hydrophilite (CaCl2) by DFT (PBEsol) => bulk modulus 22 GPa